DFT results

r²SCAN predicts that AlCsTe₂ (space group I4/mcm) has a lowest q = 0 optical phonon frequency ν_opt (minus sign if imaginary) of 40.45 cm^-1, an average lattice thermal conductivity at 300 K of 1.517 W/m-K, a lattice thermal conductivity κ_⊥ (normal to c) at 300 K of 0.649 W/m-K, a lattice thermal conductivity in the c direction at 300 K of 3.252 W/m-K and a κ_l,avg (300 K, no isotope scattering) of 1.528 W/m-K.

HSE gives HgRh₂Ca₂ (space group Immm) (at the lattice parameters of Ca₂Rh₂Zn) a lowest q = 0 optical phonon frequency ν_opt (minus sign if imaginary) of 75.98 cm^-1.

GGA-PBEsol predicts that Zr₂NaSbTe₂ (space group R3̄m) has a lowest q = 0 optical phonon frequency ν_opt (minus sign if imaginary) of 75.54 cm^-1.

r²SCAN+D3(BJ) predicts that titanium(II) bromide (space group R3m) (at the lattice parameters of TiCl₂) has a lowest q = 0 optical phonon frequency ν_opt (minus sign if imaginary) of 145.6 cm^-1.

BEEF-vdW predicts that AuMoZr₂ (space group Fm3̄m) (at the lattice parameters of Ti₂MoAu) has a lowest q = 0 optical phonon frequency ν_opt (minus sign if imaginary) of 171.3 cm^-1.

rVV10 gives Pt₂HfSe₄Te₂ (space group P3̄m1) (at the lattice parameters of TiPt₂Se₄Te₂) a lowest q = 0 optical phonon frequency ν_opt (minus sign if imaginary) of 27.09 cm^-1.

r²SCAN predicts that GaAlIn₄P₄Sb₂ (space group P1) (at the lattice parameters of In₄AlGaAs₄Sb₂) has a lowest q = 0 optical phonon frequency ν_opt (minus sign if imaginary) of 52.29 cm^-1.

GGA-PBEsol gives CsTaTeO6 (space group P312) a lowest q = 0 optical phonon frequency ν_opt (minus sign if imaginary) of 51.61 cm^-1, a mean electronic dielectric constant ε_∞ of 3.429, a n_∞ (orientational average) of 1.852 and a birefringence Δn (n_e − n_o) of -0.342.

r²SCAN gives Zn₂Hg₂Se₃Te (space group Cm) (biaxially strained by -2.4% in the (001) plane) a lowest q = 0 optical phonon frequency ν_opt (minus sign if imaginary) of 14.79 cm^-1.

GGA-PBEsol predicts that BaCaC4N4S4 (space group C2) has a lowest q = 0 optical phonon frequency ν_opt (minus sign if imaginary) of 28.30 cm^-1, a mean electronic dielectric constant ε_∞ of 3.640 and a n_∞ (orientational average) of 1.908.

r²SCAN predicts that WHf₂ (space group C2/m) has a lowest q = 0 optical phonon frequency ν_opt (minus sign if imaginary) of 65.02 cm^-1.

PET-MAD-S 1.6 (machine-learned potential) gives HfSnK₂Se₄ (space group P2/m) a lowest q = 0 optical phonon frequency ν_opt (minus sign if imaginary) of 56.36 cm^-1.

PET-OMAD-S (machine-learned potential) gives LaInSiSn (space group Pmmm) a lowest q = 0 optical phonon frequency ν_opt (minus sign if imaginary) of -91.85 cm^-1.

r²SCAN gives CuNiCoTa (space group Pmmm) a lowest q = 0 optical phonon frequency ν_opt (minus sign if imaginary) of 134.3 cm^-1.

GFN1-xTB (tight binding) gives Ga₃In₂N₅ (space group I4̄m2) a lowest q = 0 optical phonon frequency ν_opt (minus sign if imaginary) of 64.25 cm^-1.

PET-MAD-S 1.6+D3(BJ) (machine-learned potential) predicts that tritin tetranitride (space group Pnma) (at the lattice parameters of Zr₃N₄) has a lowest q = 0 optical phonon frequency ν_opt (minus sign if imaginary) of -74.79 cm^-1.